{"compound": "C interstitial located at the Sigma 9 (221)[1-10] symmetric tilt boundary in RuAl of CsCl type", "system": "one solute atom per 0.80 nm²", "method": "DFT-PBEsol", "remark": "not checked against measurements", "change in ideal work of separation per segregant atom, Rice-Wang thermodynamic model, segregant at its most favourable site on either fracture surface (negative if embrittling) [eV]": -0.86}
{"compound": "B at the (11-24)[1-100] symmetric tilt grain boundary in hcp Ru", "system": "one solute atom per 0.65 nm²", "method": "DFT-PBEsol", "remark": "only its sign in r2SCAN was checked against measurements", "change in ideal work of separation per segregant atom, Rice-Wang thermodynamic model, segregant at its most favourable site on either fracture surface (negative if embrittling) [eV]": 0.48}
{"compound": "phosphorus substituted for silicon at the (113) twin boundary in C54-structured TiSi2", "system": "one solute atom per 0.72 nm², with a the shortest axis and c the longest", "method": "RPBE", "remark": "not checked against measurements; the fracture surfaces are metastable", "change in ideal work of separation per segregant atom, Rice-Wang thermodynamic model, segregant at its most favourable site on either fracture surface (negative if embrittling) [eV]": -0.64}
{"compound": "S at the Σ7 (111) twist grain boundary in fcc Cu", "system": "one solute atom per 1.16 nm²", "method": "DFT-r2SCAN", "remark": "only its sign was checked against measurements", "change in ideal work of separation per segregant atom, Rice-Wang thermodynamic model, segregant at its most favourable site on either fracture surface (negative if embrittling) [eV]": -1.69, "W_sep(segregated) − W_sep(clean), solute at the lowest-energy site on either fracture surface [J m⁻²]": -0.23}
{"compound": "S-for-Ni substitution at the Σ11 (113)[1-10] symmetric tilt grain boundary in cubic fluorite-type NiSi2", "system": "one solute atom per 0.72 nm²", "method": "DFT-r2SCAN", "remark": "not checked against measurements", "change in ideal work of separation per segregant atom, Rice-Wang thermodynamic model, segregant remaining at its as-fractured site (negative if embrittling) [eV]": -2.07, "solute-induced change in work of separation, without solute migration to a more stable surface site [J m⁻²]": -0.46, "free surface segregation energy E_seg (bulk NiSi2 substitutional reference, solute not moved from its as-cleaved site, exothermic negative) [eV]": -4.05}
{"compound": "Ti at the coincidence interface of Rh(111) with Ta-terminated WC-type TaN(0001)", "system": "one solute atom per 1.00 nm², matched at 16:13 surface cells, rotated by 13.9°, TaN strained by 1.5% and 1.5%", "method": "DFT-PBEsol", "remark": "the same calculation in r2SCAN missed its lab check; an idealized interface, with no sites tried inside the TaN; the conductor would break within itself first", "change in Griffith work of interfacial separation per solute atom (Rice-Wang, negative if embrittling), solute on the TaN fracture surface [eV]": 2.42}
{"compound": "sulfur at the coincidence-lattice interface between the (110) face of Mo and the (001) face of TiN", "system": "one solute atom per 0.84 nm², matched at 12:10 surface cells, rotated by 26.2°, TiN strained by -1.9% and -4.1%", "method": "RPBE", "remark": "the same calculation in r2SCAN missed its lab check; an idealized interface, with no sites tried inside the TiN; the fracture surfaces are metastable", "change in Griffith work of interfacial separation per solute atom (Rice-Wang, negative if embrittling), solute on the TiN fracture surface [eV]": 0.83}
{"compound": "interstitial oxygen at the Σ = 5 (310)[001] symmetrical tilt grain boundary in Al3Sc (L12 structure)", "system": "one solute atom per 1.06 nm²", "method": "DFT-PBEsol", "remark": "not checked against measurements", "change in ideal work of separation per segregant atom, Rice-Wang thermodynamic model, segregant at its most favourable site on either fracture surface (negative if embrittling) [eV]": -1.07}
{"compound": "Mg at the Σ9 (221)[1-10] symmetric tilt grain boundary in bcc Mo", "system": "one solute atom per 0.89 nm²", "method": "RPBE", "remark": "only its sign in r2SCAN was checked against measurements", "change in ideal work of separation per segregant atom, Rice-Wang thermodynamic model, segregant at its most favourable site on either fracture surface (negative if embrittling) [eV]": -1.00}
{"compound": "molybdenum at the coincidence-lattice interface of ruthenium (0001) with the nitrogen-terminated (111) face of TiN", "system": "one solute atom per 1.01 nm², matched at 16:13 surface cells, rotated by 13.9°, TiN strained by 0.3% and 0.3%", "method": "DFT-PBEsol", "remark": "the same calculation in r2SCAN missed its lab check; an idealized interface, with no sites tried inside the TiN", "Rice-Wang ΔW_sep per solute, solute retained on the cleaved Ru surface (< 0 embrittling) [eV]": 0.79}
{"compound": "P replacing Cu at the Σ5 (310) symmetric tilt boundary about [001] in the θ phase CuAl2", "system": "one solute atom per 0.91 nm²", "method": "RPBE", "remark": "not checked against measurements", "change in ideal work of separation per segregant atom, Rice-Wang thermodynamic model, segregant remaining at its as-fractured site (negative if embrittling) [eV]": -0.60}
{"compound": "Ta segregated to the coincidence interface between Mo(110) and Ru(0001)", "system": "one solute atom per 1.05 nm², matched at 15:16 surface cells, rotated by 24.7°, Ru strained by 3% and 0.9%", "method": "DFT-r2SCAN", "remark": "this method missed its lab check; an idealized interface, with no sites tried inside the Ru", "Rice-Wang ΔW_sep per solute, solute retained on the cleaved Ru surface (< 0 embrittling) [eV]": 0.99, "change in work of separation per unit area (solute on the Ru fracture surface) [J m⁻²]": 0.15}
{"compound": "Ni at the Σ5 (210)[001] symmetric tilt grain boundary in fcc Ag", "system": "one solute atom per 0.75 nm²", "method": "RPBE", "remark": "only its sign in r2SCAN was checked against measurements", "change in ideal work of separation per segregant atom, Rice-Wang thermodynamic model, segregant at its most favourable site on either fracture surface (negative if embrittling) [eV]": 0.18}
{"compound": "interstitial O at the coincidence interface of Si-terminated CoSi2(111) with two sheets of graphene", "system": "one solute atom per 1.10 nm², matched at 3:7 surface cells, rotated by 10.9°, graphene strained by 0.1% and 0.1%", "method": "r2SCAN+rVV10", "remark": "the same calculation in r2SCAN missed its lab check; an idealized interface, with no sites tried inside the graphene", "change in Griffith work of interfacial separation per solute atom (Rice-Wang, negative if embrittling), solute on the CoSi2 fracture surface [eV]": -0.08, "solute effect on work of separation, ΔW_sep per unit area, solute on the CoSi2 cleavage surface [J m⁻²]": -0.01}
{"compound": "Al at the coincidence interface of Ir(111) with bcc Ta(110)", "system": "one solute atom per 0.77 nm², matched at 6:5 surface cells, rotated by 19.5°, Ta strained by 0.8% and -1.3%", "method": "DFT-r2SCAN", "remark": "this method missed its lab check; an idealized interface, with no sites tried inside the Ta; the conductor would break within itself first", "Rice-Wang ΔW_sep per solute, solute retained on the cleaved Ir surface (< 0 embrittling) [eV]": -0.37, "change in work of separation per unit area (solute on the Ir fracture surface) [J m⁻²]": -0.08}
{"compound": "H impurity at the coincidence-matched Ru(0001)/Ta(110) (bcc) heterointerface", "system": "one solute atom per 0.76 nm², matched at 6:5 surface cells, rotated by 19.5°, Ta strained by 0.2% and -1.8%", "method": "DFT-r2SCAN", "remark": "this method missed its lab check; an idealized interface, with no sites tried inside the Ta; the conductor would break within itself first", "Rice-Wang ΔW_sep per solute, solute retained on the cleaved Ta surface (< 0 embrittling) [eV]": -0.75, "change in work of separation per unit area (solute on the Ta fracture surface) [J m⁻²]": -0.16}